Calculated properties

formula & space group & system & functional & remark & result \\
\hline
NbMoCSi & #160 & -3.6% isotropic strain within the (11$\bar{2}$0) plane & r2SCAN & - & calculated band-gap energy 0.0 eV \\
Cd$_2$ZnTe$_3$ & #8 & ordered Cm structure & PBEsol & - & density 5.829 g/cm³; mean NN distance 2.702 angstrom; lattice constant a 7.764 angstrom; unit-cell parameter b 13.45 angstrom; lattice constant c 7.785 angstrom; β (conventional cell) 109.4 degrees \\
In$_4$As$_3$Sb & #25 & - & PBEsol & - & density 5.617 g/cm³; mean NN distance 2.660 angstrom \\
Ga$_3$PAs$_2$ & #8 & uniaxial [010] strain of +1% & GFN1-xTB (tight binding) & without LO-TO splitting & top zone-centre optical mode 309 cm^-1 \\
Ta2VC3 & Immm & +2.4% biaxial strain in the (001) plane & r2SCAN+rVV10 & - & calculated band-gap energy 0.0 eV \\
CdSb2SnS6 & - & sheet & optB88-vdW & - & calculated band-gap energy 0.9 eV \\
InGaNAs & #6 & +0.5% isotropic strain within the (001) plane & MACE-MPA-0 (machine-learned potential) & - & E$_{strained}$ − E$_{unstrained}$ 0.370 meV/atom; average in-plane stress (σ$_{xx}$ + σ$_{yy}$)/2 (tensile > 0) 0.608 GPa \\
B2 RuSi & - & [001], [110] shear strain component = +2.4% & PET-OMat-S (machine-learned potential) & without LO-TO splitting & top zone-centre optical mode 260 cm^-1 \\